First-principles data

Calculations on the gas-phase insertion SiH2I2 + SiF2 → SiHF2SiHI2 with ωB97X-D3(BJ) yield a Si-H distance (reacting bond in the first reactant) of 1.48 Å, a Si-H Mayer bond order (reacting bond in the first reactant) of 0.94 and a Hirshfeld charge on the Si in the first reactant of 0.24 e. With ωB97X-D3(BJ), we obtain for the reactant complex of the gas-phase reaction MoH2Cp2 + SiCl(OSiH3)3 → MoHCp2Cl + SiH(OSiH3)3 (singlet; second reactant: a molecular model of a chloride; surface modeled: silica) a Si-H distance (bond that the reaction forms) of 2.99 Å and a Si-H Mayer bond order (bond that the reaction forms) of 0.03. Calculations on the oxidative addition reaction RhH(CO)3 + SiHCl3 → RhH2(SiCl3)(CO)3 in the gas phase with ωB97X-D3(BJ) yield a Si-H distance (broken bond, in the product) of 2.40 Å, a Si-H Mayer bond order (broken bond, in the product) of 0.10, a Rh-Si distance (new bond in the product) of 2.31 Å, a Rh-Si Mayer bond order (new bond in the product) of 0.88, a Rh-H distance (new bond in the product) of 1.58 Å and a Rh-H Mayer bond order (new bond in the product) of 0.79. With B3LYP-D4/C-PCM, we obtain for the first transition state in the aqueous cleavage of the Si-H bond of SiH3-H by OH⁻ with N(CH3)4⁺ (3 further explicit waters, etchant at 1 mol/L, its parts already together, associative path; at this point: Si-O forms) a Si-H distance (bond to the leaving group) of 1.481 Å, a magnitude of the imaginary frequency of 76 cm-1, a Si-O distance (forming bond) of 2.527 Å and an angle between the forming bond and the bond to the leaving group of 78 degrees. Calculations on SiHCl3 + In(CH3)3 → SiCl3CH3 + InH(CH3)2 (gas-phase ligand exchange) with ωB97X-D3(BJ) yield a Si-H distance (reacting bond in the first reactant) of 1.47 Å, a Si-H Mayer bond order (reacting bond in the first reactant) of 0.94, a Hirshfeld charge on the Si in the first reactant of 0.35 e, a In-C distance (reacting bond in the second reactant) of 2.15 Å, a In-C Mayer bond order (reacting bond in the second reactant) of 1.03 and a Hirshfeld charge on the In in the second reactant of 0.60 e. Calculations on the intermediate in the aqueous cleavage of the Si-H bond of SiH2(NH2)-H (a cluster model of hydrogen-rich nitride or polysilazane) by water (3 further explicit waters, in pure water, associative path; at this point: adduct) with B3LYP-D4/C-PCM yield a Si-H distance (bond to the leaving group) of 1.481 Å, a Si-O distance (new bond) of 1.775 Å and an angle between the new bond and the bond to the leaving group of 92 degrees. With B3LYP-D4/C-PCM, we obtain for the transition state in the aqueous oxidation of the Si-H bond of SiH3-H by peracetic acid with HF (3 further explicit waters, etchant at 1 mol/L, its parts already together, one-step oxidation; at this point: Si-O forms, H-O forms, Si-H breaks, O-O breaks and 4 H transfers) a Si-H distance (bond to the leaving group) of 1.578 Å, a magnitude of the imaginary frequency of 721 cm-1, a Si-O distance (forming bond) of 1.841 Å and an angle between the forming bond and the bond to the leaving group of 59 degrees. Calculations on the transition state for gas-phase ligand exchange between SiH2I2 and Ga(CH3)3 to give SiHI2CH3 and GaH(CH3)2 (S = 0 pathway) with ωB97X-D3(BJ) yield a Si-H distance (breaking bond) of 1.57 Å, a Si-H Mayer bond order (breaking bond) of 0.57, a Ga-C distance (breaking bond) of 2.14 Å, a Ga-C Mayer bond order (breaking bond) of 0.56, a Si-C distance (forming bond) of 2.25 Å and a Si-C Mayer bond order (forming bond) of 0.59.